r²SCAN ΔSCF on r²SCAN+rVV10 geometries gives a surface Al atom (bonded to 3 O, and to Cl of the adsorbate; 0.5 Å above the adsorbate-free surface's top heavy atom) beside reacted SiH3Cl (split into SiH3 (on O) and Cl (on Al)) on clean (0001)-oriented α-Al2O3 surface (coverage 0.73 × 10¹⁴ cm⁻²) (remark: its lab check passed, but had no case like this; its calibration, in a metal, may not carry over; other products may be lower) an Al 2p3/2 core-electron binding energy (CEBE) from the adsorbate-free substrate's vacuum level on a scale anchored to one measured line of 77.83 eV.